Calculated properties

## GaSb1−xAsx (x = 0.111) (F-43m, no. 216), random mixed crystal
HSE06 hybrid DFT results
band gap from the valence band maximum to the conduction band edge at L: 1.05 eV

## cassiterite (SnO2), Ga on the Sn site (Ga_Sn)
r2SCAN with HSE06 band edges results
remark: further charges may be stable
transition level ε(0/-) measured from the VBM: 0.93 eV
transition level ε(0/-) measured down from the CBM: 1.91 eV

## Zr3Pd4Bi2Sb2(101) (I-42m, no. 121), terminated by Pd over ZrSb
r2SCAN meta-GGA results
work function Φ: 3.97 eV

## C6H5Cl2NaO4S (P2_1/c, no. 14), Cl vacancy (V_Cl), 4e site (0.42, 0.69, 0.92)
r2SCAN+rVV10 with HSE06 band edges results
E_ZPL (hole capture, initial charge -1): 3.71 eV
lattice relaxation energy for hole capture by the -1 charge state: 0.70 eV
average phonon energy for hole capture in charge state -1: 103 meV
classical energy barrier for hole capture by multiphonon emission at charge -1: 3.24 eV
vertical emission energy for radiative hole capture by the -1 state: 3.01 eV
full width at half maximum of the emission band at 300 K for hole capture at charge -1: 0.64 eV